Crystal & Space group & Theory & Result \\
\hline
monoclinic intermetallic La$_6$Rh$_2$Ir & P2$_1$/c & r2SCAN & states at the Fermi level per eV per atom of its element (La 5d) 1.10; states at the Fermi level per eV per atom of its element (La 4f) 0.099; states at the Fermi level per eV per atom of its element (Rh 4d) 0.22; states at the Fermi level per eV per atom of its element (Ir 5d) 0.17 \\
hexagonal LiClO$_4$·3H$_2$O & P6$_3$mc & HSE06 & computed band gap 7.75 eV \\
orthorhombic strontium platinum silicide SrPt$_5$Si$_3$ & Cmcm & r2SCAN & field gradient Vzz (Sr) -0.44 ×10²¹ V/m²; field gradient's asymmetry (Sr) 0.33; quadrupole coupling size (Sr) 3.27 MHz; highest NQR line (Sr) 0.540 MHz \\
hexagonal intermetallic LaSc$_5$Al$_3$ & P6$_3$/mcm & r2SCAN & wavelength (dip in reflectance) 570 nm; reflectance (dip in reflectance) 47 % \\
tetragonal uranium cobalt germanide U$_3$Co$_4$Ge$_7$ & I4/mmm & r2SCAN & net spin moment (with spin-orbit coupling) 1.41 μB per formula unit \\
C8H8O4W & Aea2 & r²SCAN+rVV10 & elastic constant (C44) 2.7 GPa; elastic constant (C55) 1.9 GPa; elastic constant (C66) 6.4 GPa \\
MgZr2Pd9 & P4/mmm & r2SCAN & absorption of a small sphere in water (400 to 700 nm) 9.7 μm²/μm³; absorption of a small sphere in water (700 to 1350 nm) 2.8 μm²/μm³ \\
tetragonal intermetallic Ti$_2$TaRh & P4/mmm & r2SCAN & width of hyperbolic range 0.00 eV; mean interband ε2 from 800 to 2500 nm 49 \\